Simulation summary

| crystal | space group | case | theory | result |
|---|---|---|---|---|
| SrSnS2F | P4/nmm | neutral tin vacancy defect (v(Sn)), 40-atom cell | HSE06 | density of states within about 0.4 eV of the Fermi level 0.249 states/eV per atom |
| CuZnAs | F-43m | Cd substituting for Zn, 1 in 8 | PBEsol | density of states within about 0.4 eV of the Fermi level 0.247 states/eV per atom |
| Ca2CoNi3As4 | P-4m2 | - | PBEsol | density of states within about 0.4 eV of the Fermi level 0.566 states/eV per atom; spin polarisation near the Fermi level -13.03 %; largest spin moment on one atom 0.976 μB |
| Ta3B2 | P4/mbm | substitutional antimony impurity at the tantalum site (Sb(Ta)) (12-fold site), 1 in 18 | r²SCAN | density of states within about 0.4 eV of the Fermi level 0.271 states/eV per atom |
| Sr3Mg4La | P4/mmm | - | r²SCAN | density of states within about 0.4 eV of the Fermi level 0.891 states/eV per atom |
| InAl5P3As3 | P3m1 | neutral P-on-As antisite (site 1 of 3), 36-atom cell | r²SCAN | density of states within about 0.4 eV of the Fermi level 0.204 states/eV per atom |
| Al2B5N5As2 | R3m | substitutional phosphorus impurity at the nitrogen site (P(N)) (site 4 of 5), 5% P | rVV10 | density of states within about 0.4 eV of the Fermi level 0.074 states/eV per atom |
| Ca5Sn3H | Fmmm | substitutional strontium impurity at the calcium site (Sr(Ca)) (4-fold site), 1 in 20 | PBEsol | density of states within about 0.4 eV of the Fermi level 0.468 states/eV per atom |
| Ti2Ru | I4/mmm | - | r2SCAN-L | density of states within about 0.4 eV of the Fermi level 1.020 states/eV per atom |
| C15 TaCr2 | - | substitutional rhenium impurity at the tantalum site (Re(Ta)), 1 in 8 | HSE12s | density of states within about 0.4 eV of the Fermi level 0.704 states/eV per atom |
| L12-ordered Au3Cu | - | - | vdW-DF3-opt1 | density of states within about 0.4 eV of the Fermi level 0.293 states/eV per atom |
| hexagonal close-packed Ru | - | vanadium at a substitutional site, 2.78% V | OFR2 | density of states within about 0.4 eV of the Fermi level 0.829 states/eV per atom |